Computed values

Compound & Space group & Case & Method & Remark & Result \\
\hline
BaVO$_3$Cl & Pnma & F$_\text{O}$ center (2-fold site), substitution level 1/24 & GGA-PBEsol & doubtful: the cell isn't fully relaxed & calculated largest eigenvalue gap in the neighborhood of the Fermi level 1.980 eV; calculated energy separation between the highest filled and lowest empty states 0.000 eV \\
SrLaNiO$_4$ & I4mm & (100) surface plane, 5.7 Å thin film & r²SCAN & - & work function φ 4.0 eV \\
NiPtO$_3$ & R$\bar{3}$ & (11$\bar{2}$0) surface plane, 5.1 Å thin film & r²SCAN & not the ground state & surface energy 1.7 J/m2 \\
Y$_2$Al & Pnma & (001) surface plane, 18.7 Å thin film & GGA-PBEsol & - & work function φ 3.4 eV \\
Ca2ScSbO6 & P21/c & (010) surface, 8.5 Å film & HISS+SOC & - & electron affinity χ 3.0 eV \\
A15 V$_3$Pd & Pm$\bar{3}$n & Ir$_\text{V}$ center, substitution level 1/24 & r²SCAN & - & lattice constant a 4.781 Å; average bond length at the dopant site (14 nearest neighbors) 2.783 Å; relative change in volume per atom 0.037 % \\
SrPd4Bi2 & P42/mnm & - & optB88-vdW & doubtful: it includes the strain energy of another functional's geometry & formation energy per atom -0.3 eV/atom \\
Ti$_3$Mn$_2$ & P4/mmm & Re$_\text{Mn}$ center (site 1 of 2), substitution level 1/16 & r²SCAN & doubtful & largest atomic spin magnetic moment 2.660 Bohr magnetons \\
PtTe$_5$ & Cmmm & (100) surface plane, 4.1 Å thin film & MS-B86bl & doubtful: it includes the strain energy of another functional's geometry & surface energy 0.3 J/m2 \\
Pb3SnSe4 & P4/mmm & (110) surface, 12.1 Å film & LDA & - & calculated minimum vertical band gap 0.892 eV \\
Fe$_5$CoSi$_2$ & P$\bar{4}$m2 & - & r2SCAN-L & - & electronic DOS in a window of about ±0.4 eV centered on the Fermi energy 0.660 states/eV per atom; spin polarisation near the Fermi level -3.58 %; largest atomic spin magnetic moment 2.572 Bohr magnetons \\
WSeTe & - & Ga$_\text{W}$ center in a sheet, Ga doping level: 12.5% & r²SCAN & - & thickness between the outermost atoms 3.736 Å; average bond length at the dopant site (8 nearest neighbors) 2.888 Å; change in the in-plane area per atom 3.333 % \\
MgSc2Au4In & R-3m & neutral In vacancy, 32-atom cell, from the pure elements & GGA-PBEsol & - & defect formation enthalpy ΔH$_f$ 1.8 eV \\
polar orthorhombic HfO$_2$ & Pca2$_1$ & H$_\text{O}$ center (4-fold site), substitution level 1/16 & GGA-PBEsol & - & M$_{tot}$ per cell 1 Bohr magnetons; largest atomic spin magnetic moment 0.088 Bohr magnetons \\
zinc-blende CuCl & - & - & GGA-PBEsol & - & ω$_{max}$(Γ) of the simulation cell 256.8 cm⁻¹ \\
Cu$_2$P & P4/nmm & - & PET-MAD-S 1.6 (machine-learned potential) & - & Voigt–Reuss–Hill shear modulus 38.10 GPa; Hill-averaged Young's modulus 104.3 GPa; elastic stiffness coefficient c$_{11}$ 188.2 GPa; elastic stiffness coefficient c$_{12}$ 90.92 GPa; elastic stiffness coefficient c$_{13}$ 101.7 GPa; elastic stiffness coefficient c$_{33}$ 235.0 GPa \\
TaWN & P31m & - & HSE & - & electronic DOS in a window of about ±0.4 eV centered on the Fermi energy 0.340 states/eV per atom \\
Fe$_3$Pt$_2$Pd & - & film with its surfaces parallel to the (101) planes, approximately 10 Å in thickness, {301}-oriented with respect to the parent tetragonal axes & HSE & - & calculated E$_{gap}$ 0.0 eV \\
Au12In3Bi & Amm2 & neutral In vacancy (site 2 of 2), 32-atom cell & r²SCAN & - & electronic DOS in a window of about ±0.4 eV centered on the Fermi energy 0.282 states/eV per atom \\
CaScSe$_2$ & P4/mmm & Hf$_\text{Ca}$ center, substitution level 1/8 & MACE-MPA-0 (machine-learned potential) & - & substitutional energy 2.2 eV \\
Ge7S3Se4 & Cm & - & r²SCAN & - & calculated largest eigenvalue gap in the neighborhood of the Fermi level 0.308 eV; calculated energy separation between the highest filled and lowest empty states 0.308 eV \\
Ba$_2$Se$_3$ & P$\bar{1}$ & (010) surface plane, 19.6 Å thin film & PBEsol+D3(BJ) & - & calculated E$_{gap}$ 1.4 eV \\
IrF$_4$ & Fdd2 & (100) surface plane, 9.4 Å thin film & HSE & - & calculated E$_{gap}$ 0.7 eV \\
D019 Fe$_3$Sn & - & Cd$_\text{Fe}$ center, substitution level 1/18 & HSE & doubtful: it includes the strain energy of another functional's geometry & substitutional energy 0.8 eV \\